First-principles data

Formula, Case, Theory, Remark, Result
Si vacancy near the SiO₂/relaxed Si₀.₇₅Ge₀.₂₅(001) interface, "1.2 Å into the Si0.75Ge0.25 from interface 1, at a site bonded to 1 Ge + 1 O + 2 Si", DFT-HSE06, one site in one model; the carrier is trapped on other atoms nearby; its rebonding leaves an atom further out short of a bond, "net spin magnetic moment in charge state +1 1 μB; smallest Si-Ge spacing across the vacancy for defect charge +1 2.60 Å; largest Hirshfeld atomic magnetic moment, on Ge, in charge state +1 0.51 μB"
wurtzite GaN, "Nᵢ-Si_Ga pair, charge +1, spin 1/2, about Cs symmetry, nucleus: N with 1 N at 1.35 Å, 1 Si at 1.69 Å and 1 Ga at 1.94 Å, part of the defect, 1.35 Å from the atom with the most spin", r²SCAN on HSE06 geometries, in a test radical the isotropic part was over 25% off the all-electron value, ¹⁴N isotropic hyperfine coupling constant 11.8 MHz; ¹⁴N anisotropic hyperfine constant b (A∥ = a + 2b) 9.13 MHz